First-principles data

Calculations on the gas-phase reaction [InH2I]2 → 2 InH2I with CCSD(T)//PBE0-D3(BJ) (remark: not checked against measurements) yield an enthalpy of dissociation at 298 K of 110.2 kJ/mol.
With r2SCAN-D4//PBE0-D3(BJ), we obtain for the gas-phase reaction [ZnCl(OEt)]2 → 2 ZnCl(OEt) (remark: not checked against measurements) an enthalpy of dissociation at 298 K of 183.2 kJ/mol.
Calculations on the gas-phase reaction [Sb(OtBu)3]2 → 2 Sb(OtBu)3 with r2SCAN-D4//PBE0-D3(BJ) (remark: not checked against measurements; the dimer is a loose pair) yield an enthalpy of dissociation at 298 K of 33.2 kJ/mol.
Calculations on the gas-phase reaction [InFCl2]2 → 2 InFCl2 with r2SCAN-D4//PBE0-D3(BJ) yield an enthalpy of dissociation at 298 K of 196.9 kJ/mol.
Calculations on the gas-phase reaction [SnI2]2 → 2 SnI2 with ωB97M-V//PBE0-D3(BJ) yield an enthalpy of dissociation at 298 K of 106.9 kJ/mol, a G(products) − G(reactants) at 298 K and 1 bar of 53 kJ/mol, a G(products) − G(reactants) at 500 K and 1 bar of 13 kJ/mol and a G(products) − G(reactants) at 700 K and 1 bar of -28 kJ/mol.
Calculations on the gas-phase reaction [SrEt2]2 → 2 SrEt2 with ωB97M(2)//PBE0-D3(BJ) (remark: not checked against measurements) yield an enthalpy of dissociation at 298 K of 243.7 kJ/mol.
With ωB97M-V//PBE0-D3(BJ), we obtain for the gas-phase reaction [TiMe4]2 → 2 TiMe4 (remark: not checked against measurements; unsure, as CCSD(T) disagrees) an enthalpy of dissociation at 298 K of 2.6 kJ/mol, a G(products) − G(reactants) at 298 K and 1 bar of -61 kJ/mol, a G(products) − G(reactants) at 500 K and 1 bar of -101 kJ/mol and a G(products) − G(reactants) at 700 K and 1 bar of -140 kJ/mol.
Calculations on the gas-phase reaction [SnMe2]2 → 2 SnMe2 with CCSD(T)//PBE0-D3(BJ) yield an enthalpy of dissociation at 298 K of 119.0 kJ/mol.
With ωB97M(2)//PBE0-D3(BJ), we obtain for the gas-phase reaction [Ag(iPr-amd)]2 → 2 Ag(iPr-amd) (iPr-amd: N,N'-diisopropylacetamidinato) (remark: not checked against measurements) an enthalpy of dissociation at 298 K of 320.5 kJ/mol.
With ωB97M-V//PBE0-D3(BJ), we obtain for the gas-phase reaction [Lu(OH)3]2 → 2 Lu(OH)3 (remark: not checked against measurements) an enthalpy of dissociation at 298 K of 290.3 kJ/mol, a G(products) − G(reactants) at 298 K and 1 bar of 238 kJ/mol, a G(products) − G(reactants) at 500 K and 1 bar of 200 kJ/mol and a G(products) − G(reactants) at 700 K and 1 bar of 163 kJ/mol.
Calculations on the gas-phase reaction [GeI2]2 → 2 GeI2 with PBE0-D3(BJ) (remark: not checked against measurements) yield an enthalpy of dissociation at 298 K of 100.9 kJ/mol and a ΔrS(298 K, 1 bar) of 178 J/(mol K).
With CCSD(T)//PBE0-D3(BJ), we obtain for the gas-phase reaction [BiI3]2 → 2 BiI3 (remark: not checked against measurements) an enthalpy of dissociation at 298 K of 48.8 kJ/mol.